[r²SCAN+rVV10] Ba2P2S5 (space group No. 29): shear modulus = 16 GPa, Young's modulus = 41 GPa
[r²SCAN] CaYIn (space group No. 194): net magnetic moment = 0.00 μB per atom
[the study of adsorption in HSE06+D4 (starting from r²SCAN's structures)] LiIrB(1 1 1) slab (space group No. 70) (remark: on one of two sides that nearly tie): adsorption energy of H by HSE06+D4 = -1.45 eV, adsorption energy of H less that of S by HSE06+D4 = 1.29 eV
[r²SCAN] alpha-FeB2O4: net magnetic moment = 0.00 μB per atom
[r²SCAN+rVV10] La4YTe7 (space group C2/m), (20-3) surface: surface energy = 0.64 J/m²
[G0W0 from r²SCAN] AlGeO3 (space group No. 162), start: r²SCAN: least direct gap by G0W0 from r2SCAN = 6.29 eV, excess of the least direct gap over the band gap by G0W0 from r2SCAN = 0.00 eV
[r²SCAN+rVV10] AgGeAsSe (space group No. 160): density = 5.70 g/cm³, energy above competing phases = 93 meV/atom, cohesive energy = 3.31 eV/atom, states at Fermi level = 0.11 per eV per atom
[HSE] Tb(CN2)F (space group No. 63) (remark: 4f levels left out): calculated band gap = 4.09 eV
[the study of a defect (r²SCAN, against HSE06's band edges)] Ag3SbS4 (space group No. 31), nitrogen interstitial defect: defect's formation energy in mid-gap, under the growth that favours it = 3.48 eV, interstitial's formation energy in mid-gap, from its element = 2.45 eV
[HSE] Ba3ZnTiWO9 (space group No. 156): volume = 13.3 Å³ per atom
[r²SCAN] PtSi2(1 1 0) slab (space group No. 225): work function = 4.76 eV
[GGA-PBEsol] CuBS2 (space group I-42d): shear modulus = 68 GPa, Young's modulus = 174 GPa
[r²SCAN] Er4OsBr4(1 1 0) slab (space group No. 15): surface energy = 0.14 J/m²
[r²SCAN+rVV10] 1T''-VTe2 (remark: the magnetic order is undecided): net magnetic moment = 0.50 μB per atom
[r²SCAN] W2Al (space group P-3m1): volume = 15.5 Å³ per atom
[r²SCANh] Ca7PbTi16O40 (space group No. 42): calculated band gap = 3.86 eV